Simulation summary

NiAs-type SnCu (space group P63/mmc), -1.2% biaxial strain in the (10-10) plane by LAK → density of states within about 0.2 eV of the Fermi level 0.305 states/eV per atom, mean Fermi velocity 11.86 10⁵ m/s
Co1 Mn1 Ni1 Pt1 (space group P-1) by HSE06 → density of states within about 0.4 eV of the Fermi level 0.286 states/eV per atom, spin polarisation near the Fermi level -34.12 %, largest spin moment on one atom 4.222 μB
SrMg5Bi4 (space group P-3m1) by PET-OMat-S+D3(BJ) (machine-learned potential) → bulk modulus 39 GPa
In2 La1 Ni1 Si1 (space group Imm2) by PBEsol (remark: without LO-TO splitting) → top optical phonon 323 cm-1